Computed values

Calculations on a free-standing (001) film of 6 cation layers cut from monoclinic (P21/c) Hf0.5Zr0.5O2 (Hf and Zr in alternate planes, 2×1 cell, bare, doped with 2 Lu for Hf and 1 O vacancy per 53 Å² cell, dopants in the second cation layer at the face with the lower vacuum level before doping) with one-shot HSE06 on r2SCAN+rVV10 orbitals and geometries (remark: not checked against measurements) yield a Lu doping energy relative to bixbyite Lu2O3 as reactant and monoclinic HfO2 as product of 0.459 eV per Lu.
Calculations on an unsupported 6-cation-layer slab model of the rutile (P42/mnm) TiO2 (110) surface (2 Lu_Ti and 1 V_O in a bare 2×1 cell of 38 Å², dopants in the first subsurface cation layer) with one-shot HSE06 on r2SCAN+rVV10 orbitals and geometries (remark: not checked against measurements) yield a solution energy (taking up bixbyite Lu2O3 and giving off rutile TiO2) of 0.627 eV per Lu.
With one-shot HSE06 on r2SCAN+rVV10 orbitals and geometries, we obtain for a free-standing (001) film of 6 cation layers cut from polar orthorhombic (Pca21) ZrO2 (polar axis c, 1×2 cell, with 2 × (OH⁻ added on the positive face and H⁺ added on the negative face), doped with 2 Lu for Zr and 1 O vacancy per 53 Å² cell, dopants in the middle layers) (remark: not checked against measurements; the doped film is only metastable; includes a rearrangement of a face) a Lu doping energy relative to bixbyite Lu2O3 as reactant and monoclinic ZrO2 as product of -0.109 eV per Lu.